the reaction Ru(CH3C(CH2)CC(CH2)CH3)(dmpd)* → Ru(dmpd)* + CH3C(CH2)CC(CH2)CH3* on Ru(10-11), dmpd: 2,4-dimethylpentadienyl / harmonic transition-state theory on rev-vdW-DF2 (remark: this method missed its lab check on barriers; close to its periodic image, so may depend on the cell's size) / log10 of the forward rate constant in s⁻¹ (200 °C): 7.3 / log10 of the forward rate constant in s⁻¹ (300 °C): 8.4 / log10 of the forward rate constant in s⁻¹ (400 °C): 9.2
SiBrI3* → SiI3* + Br* on the Mo/Si-terminated (110) surface of tetragonal MoSi2 / harmonic transition-state theory on optB88-vdW//rev-vdW-DF2 (remark: the same calculation in rev-vdW-DF2 missed its lab check on barriers; the barrier may be too low, as DFT didn't follow the whole path) / log10 of the forward rate constant in s⁻¹ (200 °C): 8.7 / log10 of the forward rate constant in s⁻¹ (300 °C): 9.4 / log10 of the forward rate constant in s⁻¹ (400 °C): 9.9 / log10 of the backward rate constant in s⁻¹ (300 °C, per site at unit coverages): 3.4 / log10 of the reaction probability per collision from the gas (300 °C): 0.0
reaction Ni(iPr-amd)2* + H* → Ni(iPr-amd)* + HiPr-amd* on Al-terminated Ni2Al3(10-11), HiPr-amd: N,N'-diisopropylacetamidine, iPr-amd: N,N'-diisopropylacetamidinate / harmonic transition-state theory on RPBE//rev-vdW-DF2 (remark: the barrier may be far too high, as the path may not begin at the reactant's lowest pose) / log10 of the forward rate constant in s⁻¹ (200 °C, per site at unit coverages): -3.2 / log10 of the forward rate constant in s⁻¹ (300 °C, per site at unit coverages): -0.2 / log10 of the forward rate constant in s⁻¹ (400 °C, per site at unit coverages): 1.8 / log10 of the backward rate constant in s⁻¹ (300 °C, per site at unit coverages): -7.7
Si3H8* → SiH3SiH2SiH2* + H* on Br-precovered, Si-terminated NbSi2(10-12) (6.5 Br/nm²), 1.53 nm² surface supercell / harmonic transition-state theory on RPBE//rev-vdW-DF2 (remark: the surface itself rearranges; an adsorbed state may be short-lived; the layer rearranges into a higher form than its reference, and a lower one may exist; the barrier may be far too high, as the top wasn't joined to the reactant; getting through the layer probably has a higher barrier; no saddle, as the path falls straight to the products; the reactant is unbound in this method, so this means little) / log10 of the forward rate constant in s⁻¹ (200 °C): 1.1 / log10 of the forward rate constant in s⁻¹ (300 °C): 2.8 / log10 of the forward rate constant in s⁻¹ (400 °C): 4.1
CoH(PF3)4(ad) → Co(PF3)4(ad) + H(ad) on Co/Si-terminated CoSi(100) precovered with 14.1 × 10¹⁴ Si atoms/cm², 1.56 nm² surface supercell / harmonic transition-state theory on r2SCAN+rVV10//rev-vdW-DF2 (remark: the same calculation in rev-vdW-DF2 missed its lab check on clean surfaces' barriers; the surface itself rearranges; the slab's lower magnetic state isn't used; may be too fast, as any rise to the separated fragments isn't counted) / log10 of the forward rate constant in s⁻¹ (200 °C): 10.3 / log10 of the forward rate constant in s⁻¹ (300 °C): 10.8 / log10 of the forward rate constant in s⁻¹ (400 °C): 11.2 / log10 of the reaction probability per collision from the gas (300 °C): -1.1
reaction Ir(MeCp)(chd)* → Ir(MeCp)* + chd* on Ir(111) precovered with 5.6 CO per nm², 1.61 nm² cell, chd: 1,3-cyclohexadiene / harmonic transition-state theory on RPBE//rev-vdW-DF2 (remark: includes a transfer of charge that depends on the cell, and is probably overstated; DFT didn't follow the whole path; may be too fast, as any rise to the separated fragments isn't counted; the reactant is unbound in this method, so this means little) / log10 of the forward rate constant in s⁻¹ (200 °C): -8.1 / log10 of the forward rate constant in s⁻¹ (300 °C): -4.6 / log10 of the forward rate constant in s⁻¹ (400 °C): -2.1
reaction MoH2Cp2* → MoH2(Cp)* + (Cp)* on Mo/N-terminated β-Mo2N(001) / harmonic transition-state theory on r2SCAN+rVV10//rev-vdW-DF2 (remark: the same calculation in rev-vdW-DF2 missed its lab check on barriers; an adsorbate's ring lies on the surface, and has nearly left its metal; it probably has a faster way to split) / log10 of the forward rate constant in s⁻¹ (200 °C): 11.9 / log10 of the forward rate constant in s⁻¹ (300 °C): 12.2 / log10 of the forward rate constant in s⁻¹ (400 °C): 12.4
reaction N2H4* → 2 NH2* on Rh(211) precovered with 1.7 (EtCp) per nm², 1.78 nm² surface supercell / harmonic transition-state theory on optB88-vdW//rev-vdW-DF2 (remark: the same calculation in rev-vdW-DF2 missed its lab check on clean surfaces' barriers) / log10 of the forward rate constant in s⁻¹ (200 °C): 11.6 / log10 of the forward rate constant in s⁻¹ (300 °C): 11.9 / log10 of the forward rate constant in s⁻¹ (400 °C): 12.2 / log10 of the backward rate constant in s⁻¹ (300 °C, per site at unit coverages): -8.8